crystal  space group  system  theory  remark  result
Hf3Zr3GaBi2  P-62m  -  LDA  -  V/N 21.3 Å^3/atom
CaLaRu<sub>2</sub>Sn<sub>2</sub>  #99  -  r2SCAN  -  electronic DOS in a window of about ±0.4 eV centered on the Fermi energy 0.532 states/eV per atom
Sc<sub>8</sub>C<sub>2</sub>N<sub>3</sub>  #12  (110) slab, 16.6 Å thick  HSE06  -  vacuum work function 3.25 eV
CaCoNiGe<sub>2</sub>  #119  Fe-on-Co substitution, on 1 of 5 sublattice sites  HSE06  doubtful  substitution energy E<sub>sub</sub> 0.23 eV
TiNbCN  #12  W-on-Ti substitution (next to 5 C and 1 N), on 1 of 12 sublattice sites  r²SCAN+rVV10  -  electronic DOS in a window of about ±0.4 eV centered on the Fermi energy 0.381 states/eV per atom
La2Pd3InSi4  P-4m2  neutral Si vacancy (site 3 of 3), 30-atom cell, from the pure elements  r2SCAN  -  formation energy 1.27 eV
HfZr<sub>3</sub>S<sub>8</sub>  #166  sheet, 1-layer  r²SCAN+D3(BJ)  -  energy of cleavage 0.31 J/m²
La<sub>2</sub>Ni<sub>3</sub>Si<sub>2</sub>  #12  (110) slab, 10.4 Å thick  PBEsol  -  surface energy 1.50 J/m²
Sc4Pd2Ag  R-3m  (0001) surface, 22.2 Å film  PBEsol  -  calculated electronic band gap 0.00 eV
NbVC  P3m1  neutral Nb vacancy (site 1 of 3), 36-atom cell, from the pure elements  PBEsol  -  formation energy 4.55 eV
Pd4In3  R-3  Zn substituting for In, 1 in 12  r2SCAN  -  lattice parameter c 5.584 angstrom; mean dopant–neighbour distance over the 14 closest atoms 2.943 angstrom; change in average atomic volume -1.539 %
YScNi<sub>2</sub>Zn  #44  -  MACE-MPA-0 (machine-learned potential)  -  lowest optical-branch frequency at the BZ center (negative for an imaginary mode) 106.9 1/cm
Cs<sub>2</sub>PbTe<sub>2</sub>  #15  I-on-Te substitution, on 1 of 12 sublattice sites  AM05  -  total magnetic moment per cell 1 μB; highest spin magnetic moment among all atomic sites 0.483 μB
ZrTiSn  P4/nmm  (001) surface, 7.7 Å film  HSE06  doubtful: it includes the strain energy of another functional's geometry  surface energy 1.24 J/m²
Hf2TaGe2  P4/mbm  -  PBEsol  -  V/N 17.6 Å^3/atom
Ca<sub>2</sub>Fe<sub>2</sub>Ge<sub>2</sub>N  #12  (010) slab, 9.8 Å thick  WC  -  electronic DOS in a window of about ±0.2 eV centered on the Fermi energy 0.711 states/eV per atom
MgCuIn<sub>4</sub>  #140  Au-on-Cu substitution, on 1 of 4 sublattice sites  r²SCAN+SOC  -  electronic DOS in a window of about ±0.4 eV centered on the Fermi energy 0.277 states/eV per atom
LaRh<sub>2</sub>Si<sub>2</sub>  #139  (100) slab, 8.2 Å thick  r2SCAN  -  mean nearest-neighbour (NN) spacing 2.490 angstrom; geometric slab thickness excluding atomic radii 6.726 angstrom; minimum atomic pair distance r<sub>min</sub> 2.309 angstrom
Ba<sub>2</sub>Pt<sub>3</sub>CuGe<sub>4</sub>  #115  neutral Cu-on-Pt antisite defect (4-fold site), 30-atom supercell, elemental reference states  r²SCAN+SOC  doubtful: it includes the strain energy of another functional's geometry  formation energy 1.06 eV
Zr<sub>8</sub>Sn  #139  (110) slab, 20.4 Å thick  HSE06  -  calculated electronic band gap 0.00 eV
Y<sub>3</sub>Zn<sub>9</sub>Al<sub>2</sub>  #12  Ge-on-Al substitution, on 1 of 4 sublattice sites  HSE06  doubtful: it includes the strain energy of another functional's geometry  substitution energy E<sub>sub</sub> 0.01 eV
ZnCd<sub>4</sub>S<sub>3</sub>Se<sub>2</sub>  #71  -  r2SCAN  -  mean Zn–neighbor distance (6 nearest neighbors) 2.639 angstrom
In<sub>2</sub>B<sub>2</sub>As<sub>3</sub>Sb  #8  (010) slab, 3.7 Å thick  HSEsol  -  calculated electronic band gap 1.52 eV
Ge<sub>3</sub>C  #166  -  MACE-MPA-0 (machine-learned potential)  -  lowest optical-branch frequency at the BZ center (negative for an imaginary mode) 28.81 1/cm